gaseous ScCl3(thf)⁺, doublet, cation of: trichloro(tetrahydrofuran)scandium
functional: ωB97X-D3(BJ)
length of the shortest bond between central Sc and ligand Cl: 2.231 Å
maximum Sc–Cl distance (central atom to ligand): 2.385 Å
Sc–O separation: 2.036 Å
smallest Cl–Sc–Cl bond angle: 67 degrees
widest angle at scandium between two Sc–Cl bonds: 127 degrees
smallest Cl–Sc–O bond angle: 109 degrees

MgO, vanadium substituting for Mg, charge +2, spin 1/2, about D4h symmetry
functional: r2SCAN on HSE06 geometries
total spin population on the Mg atoms: 0.01 electrons
total spin population on the O atoms: 0.03 electrons
total spin population on the V atoms: 0.96 electrons

dimerized Si(100) slab (2×1 reconstruction, one terminal H per dimer atom), band of the bend of CH bonded to two C (mixed with the C-C stretch of CH bonded to two C; the 3rd highest in wavenumber of 7 such; 2 modes per cell) at the reacting site after the step Si-H* + CoCp2 → Si-C5H5* + CoH(C5H5), computational cell 1.2 nm² in area
functional: r2SCAN+rVV10
remark: not checked against measurements; the product may have lower forms
surface-normal component of the infrared intensity per cell: 2.3 km/mol

trivalent silicon center (three Si-Si back bonds) plus added oxygen near the (001) Si/Si$_{2}$N$_{2}$O boundary, at a depth of 1.0 Å in the Si from interface 2
functional: r²SCAN
remark: one site in one model; the site was built around H, so may be tight; a lower structure may be missing; the passivant also bonds to other atoms; not checked against measurements
energy released on binding a free O atom, with the defect in charge state -1 both before and after: 7.02 eV
oxygen binding energy referenced to the free atom for a Fermi level at the silicon valence band edge (positive when bound): 6.35 eV
oxygen binding energy referenced to the free atom for a Fermi level in the middle of the silicon band gap (positive when bound): 6.73 eV
O detachment energy to a free atom (electron chemical potential at the Si conduction band bottom, positive if bound): 7.02 eV

a-Si$_{3}$N$_{4}$ (NH$_{2}$ areal density = 4.3 nm⁻², NH areal density = 4.3 nm⁻²), etch step (*N)2(*NH)Si(OH) + H2O(g) → (*N)(*NH)Si(OH)2 + *NH (H2O breaking the Si-N back bond (to *N), with a neighbouring group of the surface as the proton's relay), site: Si, initial bonds: O 1.64 Å, N 1.71 Å, N 1.79 Å, N 1.86 Å, bond broken: 1.86 Å, cell area: 1.16 nm²
functional: r2SCAN+rVV10
remark: its edge-sharing tetrahedra may be unusually reactive; one patch of a glass that a learned potential made; one site of one small amorphous model; the surface is metastable, as it has a lower form
change in the slab's outward dipole per simulation cell from the unreacted surface to the products before desorption: -0.01 e Å

HF$_{2}$⁻ attack, with NH$_{4}$⁺, on the Si-Si bond of SiH$_{2}$-Si in water, at an edge site of a ten-atom Si cluster capped with H that models a Si(100) surface, associative reaction path, 1 M etchant as a preformed complex, 3 added explicit waters
functional: ωB97M-V/SMD//B3LYP-D4
remark: this method missed its lab check
ΔG$_{RC}$ relative to isolated reactants (T = 25 °C): 25.0 kJ mol⁻¹
Gibbs free energy of the first transition state (Si-F bond formation and 2 H transfers) relative to the separated reactants at 25 °C: 76.7 kJ mol⁻¹
ΔG(INT1, adduct) at 25 °C relative to separated reactants: 61.5 kJ mol⁻¹
Gibbs free energy of the second intermediate (bond cleaved, new group on the central atom) relative to the separated reactants at 25 °C: 88.8 kJ mol⁻¹
TS3 free energy referenced to the free reactants (H transfer, 25 °C): 97.5 kJ mol⁻¹
G(product complex) − G(separated reactants) at 25 °C: -47.1 kJ mol⁻¹

RuSi in Pm-3m, Ni on Ru's site, rich limits set by the pure elements or spontaneous vacancies, ignoring other compounds
functional: r²SCAN
remark: not checked against measurements
dissolution energy of Ni from bulk Ni (Ru-rich): 0.57 eV
dissolution energy of Ni from bulk Ni (Si-rich): 0.30 eV

*Co(CH$_{3}$C(O)CC(CH$_{3}$)O)(acac) → *Co(acac) + *CH$_{3}$C(O)CC(CH$_{3}$)O over CoSi$_{2}$(110) (Co/Si termination, acac = acetylacetonate), acac: acetylacetonate
functional: rev-vdW-DF2
remark: this method missed its lab check; the barrier may be too low, as DFT didn't follow the whole path; the barrier may be far too high, as the path may not begin at the reactant's lowest pose
reaction barrier measured from the adsorbed reactant: 0.54 eV